Computed values

formula	symmetry	system	functional	result
Heusler NbRu2Al	-	-0.8% uniaxial strain along [001]	DFT-r2SCAN	DOS near E_F (about ±0.2 eV) 0.047 states/eV per atom; E_strain 1.077 meV per atom; uniaxial stress σ (positive in tension) -2.972 GPa
CrB-type ScSi	-	at 2.5 GPa	DFT-r2SCAN	DOS near E_F (about ±0.2 eV) 0.475 states/eV per atom; ⟨v_F⟩ 4.678 10⁵ m/s
intermetallic ScMoCr4	F-43m	-	AM05+SOC	DOS near E_F (about ±0.2 eV) 0.689 states/eV per atom
ordered Ga0.6In0.4Bi	I-4m2	-	HSE12	DOS near E_F (about ±0.2 eV) 0.024 states/eV per atom
intermetallic Mg4IrCu	I422	at 5 GPa	HISS	DOS near E_F (about ±0.2 eV) 0.121 states/eV per atom
intermetallic Ba3Y	P4/mmm	-	TPSS	DOS near E_F (about ±0.2 eV) 1.398 states/eV per atom
intermetallic LaIrSn3	I4mm	-	vdW-DF-cx	DOS near E_F (about ±0.2 eV) 0.349 states/eV per atom
intermetallic ZnPdNiIn	F-43m	-	BLYP	DOS near E_F (about ±0.2 eV) 0.499 states/eV per atom; ⟨v_F⟩ 7.287 10⁵ m/s
Ti2FeIr2PdAl2	P-4m2	-	DFT-r2SCAN	DOS near E_F (about ±0.2 eV) 0.423 states/eV per atom; DOS spin polarization near E_F 29.95 %; highest spin moment of any atom 1.619 μ_B
intermetallic MoW2	Cmme	-	LAK	DOS near E_F (about ±0.2 eV) 0.425 states/eV per atom
Ca2O2Cl3	C2/m	-1% uniaxial strain along [100]	AM05	DOS near E_F (about ±0.2 eV) 0.654 states/eV per atom
intermetallic AgZn2	P-3m1	on the lattice of PtZn2	DFT (LDA)	DOS near E_F (about ±0.2 eV) 0.256 states/eV per atom; ⟨v_F⟩ 11.79 10⁵ m/s